DFT results

formula & functional & remark & log10 of the desorption rate constant in s⁻¹ (200 °C) & log10 of the desorption rate constant in s⁻¹ (300 °C) & log10 of the desorption rate constant in s⁻¹ (400 °C) \\
\hline
N2H4 adsorbed on Mo(321) & detailed balance with unit sticking on r2SCAN+rVV10//rev-vdW-DF2 & the same calculation in rev-vdW-DF2 missed its lab check on binding energies & -4.2 & -0.6 & 1.9 \\